Computed values

With r²SCAN+U, we obtain for CoFeO2 (space group I41/amd) a maximum spin polarization of the current over all directions of 0.0 %, a maximum altermagnetic spin splitting of 0.00 eV, an average altermagnetic spin splitting of 0.000 eV and an altermagnetic (AM) stabilisation energy ΔE = min(E_non-AM) − min(EAM) of -57.1 meV per magnetic atom. Calculations on HfOTe (space group P4/nmm) with DFT-PBE yield an atomic volume of 22 Å3/atom. Calculations on hexagonal LiPrPtSn (space group P63mc, no. 186) with DFT (r2SCAN) (remark: 4f levels left out) yield a calculated electronic band gap of 0.0 eV. With DFT (r2SCAN), we obtain for rhombohedral Mg9Mn3N8 (space group R-3, no. 148) a formation enthalpy of -0.8 eV/atom. With r²SCAN+U, we obtain for monoclinic NiVO3 (space group Cc, no. 9) a magnetic moment of 0.0 μB per atom. With DFT-PBE, we obtain for KOsO3 (space group Pm-3m) a magnetic moment of 0.1 μB per atom. With hybrid DFT (HSE06), we obtain for Tl3BSe3 (space group P21/m) a calculated electronic band gap of 1.5 eV. Calculations on triclinic Fe3TiO6 (space group P-1, no. 2) with r²SCAN+U yield a formation enthalpy of -2.1 eV/atom. Calculations on rhombohedral Nb5ReRu4 (space group R-3m, no. 166) with DFT-PBE yield a shear modulus of 43.4 GPa and an elastic modulus (E) of 122 GPa. Calculations on orthorhombic Ba2SbCl (space group Pnma, no. 62) with r²SCAN+rVV10 yield a magnetic moment of 0.0 μB per atom. With DFT-PBE, we obtain for Rb4KAu5 (space group I4/m) a magnetic moment of 0.0 μB per atom. Calculations on cubic Ba3Ti2Os2O12 (space group Pn-3m, no. 224) with DFT (r2SCAN) yield an atomic volume of 13 Å3/atom. With DFT-PBE, we obtain for Li3SbS4 (space group Pmn21) a calculated electronic band gap of 2.1 eV. Calculations on LuTiGe (space group P4/nmm) with DFT (r2SCAN) yield a formation enthalpy of -0.8 eV/atom. With DFT (r2SCAN), we obtain for tetragonal Ba3CdIn2O5S2 (space group I-4m2, no. 119) a magnetic moment of 0.0 μB per atom. With vdW-DF3-opt2, we obtain for vacancy-ordered double perovskite Cs2SnBr6 (space group Fm-3m, no. 225) a density ρ of 4.61 g/cm³ and an E_hull (compound itself excluded from the hull) of -82 meV atom⁻¹. With r²SCAN+rVV10, we obtain for monoclinic Cs4SnF6 (space group Cm, no. 8) an atomic volume of 24 Å3/atom. With DFT (r2SCAN), we obtain for orthorhombic LuCoSn (space group Pnma, no. 62) an atomic volume of 20 Å3/atom. Calculations on triclinic NbTeICl2 (space group P-1, no. 2) with r²SCAN+D4 yield a density ρ of 4.48 g/cm³. Calculations on trigonal La2GeI2 (space group P-3m1, no. 164) with DFT-PBE yield a density ρ of 4.85 g/cm³, an E_hull (compound itself excluded from the hull) of -21 meV atom⁻¹ and an energy of cohesion of 4.27 eV/atom. With hybrid DFT (HSE06), we obtain for trigonal K2AuAs (space group P-3m1, no. 164) a calculated electronic band gap of 0.8 eV. Calculations on CuRhSe2 (space group P3m1) with DFT (r2SCAN) yield a bulk modulus B of 101 GPa. With r²SCAN+U, we obtain for monoclinic Ca3Fe9O16 (space group Cm, no. 8) an atomic volume of 12 Å3/atom. Calculations on trigonal Si4P3H7 (space group P31m, no. 157) with DFT (r2SCAN) yield an atomic volume of 23 Å3/atom.